First-principles data

Si0.5Ge0.5(100)-2×1 passivated with one chlorine atom per dimer atom, recoil ejection of GeCl from the surface, kick 25° from the outward normal at a random open azimuth to the group GeCl as a whole, which has 2 Ge-Ge and 1 Ge-Si bonds to the surface and whose Ge lies 2.05 Å below the highest atom, 1.22 nm² cell at 0 K
functional: DFT-r2SCAN
remark: Bader's method divides the host's own bonds unreliably
Bader effective charge of the struck germanium atom before momentum transfer: 0.40 e
pre-recoil average Bader net charge of the germanium atoms bonded to it: -0.20 e
pre-recoil average Bader net charge of the silicon atoms bonded to it: 0.89 e